Within DFT-r2SCAN, an ordered alloy with Ta substituting for 1 of 16 Mo atoms in molybdenum (Mo) in No. 229 (uncharged Mo15Ta ordered cell, symmetry Pm-3m, pulled along [100] under uniaxial stress) (remark: not checked against measurements; earlier instabilities weren't tested; too small to tell from the k-mesh's error) is found to have a change in the ideal tensile strength from the pure host's of -1.2 %. A Fe–B defect pair (Fe_Ga–B_Ga) in wurtzite gallium nitride in No. 186 (charge 0, spin 5/2, about C1 symmetry, nucleus: Ga with 4 N at 1.95 to 1.96 Å, 3.21 Å from the atom with the most spin) was studied in DD-PBE0 on HSE06 geometries, where its quadrupole coupling eQVzz/h of ⁶⁹Ga equals 3.61 MHz and its net spin on the atom (in its Voronoi cell) equals 0.009 electrons. Within ωB97M-V//r2SCAN+rVV10, the reaction YCl3(NH3)* + NH3(g) → YCl3(NH3)2* at a top Y atom (originally bonded to 5 O) on pristine bixbyite Y2O3(111) surface (simulation cell with a 1.94 nm² cross-section parallel to the surface) (remark: not checked against measurements; a state may be metastable) is found to have a reaction energy of the ligand's uptake of -0.45 eV. Within LAK on r2SCAN geometries, an H atom (of a hydroxyl; nearest O at 1.018 and 1.60 Å; its O has In at 2.21 Å (which has 6 O), In at 2.25 Å (6 O), In at 2.30 Å (6 O)) at interstitial H (charge +1; as a hydroxyl; nearest metals In at 2.5 Å, In at 2.6 Å, In at 2.6 Å, In at 2.7 Å and Ga at 2.8 Å) in amorphous In-Ga-Zn-O (In:Ga:Zn = 4:1:1) (remark: such values missed their lab check, which had only other elements; a learned potential made the glass) is found to have a quadrupole coupling C_Q of ²H of 0.152 MHz and a field-gradient asymmetry η of 0.06. A S–B defect pair (S_Ge–B_Ge) in diamond-cubic germanium (at the measured lattice, charge 0, spin 1/2, about Cs symmetry, nucleus: Ge with 4 Ge at 2.44 to 2.45 Å, 3.95 Å from the atom with the most spin) was studied in PBEsol on HSE06 geometries, where its net spin on the atom (in its Voronoi cell) equals 0.028 electrons. Interstitial He in OsAl in Pm-3m (most stable site, He next to 2 Os and 4 Al) was studied in DFT-r2SCAN (remark: rough, from a coarse k-mesh), where its relaxation volume equals 10.4 Å³. atomic Cl on Al-terminated RuAl(100) with 5.6 Cl per nm² preadsorbed (1.07 nm² of surface per periodic cell) was studied in rev-vdW-DF2 (remark: the search may have missed a lower arrangement of the layer), where its net Bader charge on the adsorbate equals -0.80 e, its work function change on adsorption equals 0.26 eV and its highest harmonic wavenumber of the adsorbate equals 305 cm-1. A Ga atom (bonded to 5 O; 3.83 Å from the defect) at interstitial H (charge -1; as H on metal; nearest metals Ga at 1.6 Å, Ga at 2.8 Å, Ga at 2.9 Å, Ga at 3.0 Å and Ga at 3.2 Å) in amorphous Ga2O3 was studied in DFT-r2SCAN (remark: not checked against measurements; a learned potential made the glass; usually not the lowest form at this charge; without the cell's charged background, about 0.2 eV higher per unit of positive charge; with the core hole its sign may differ), where its initial-state Ga 1s binding-energy shift (relative to its element's mean in the defect-free film) equals 0.09 eV and its initial-state Ga 1s binding-energy shift (relative to the same atom without the defect) equals -0.07 eV.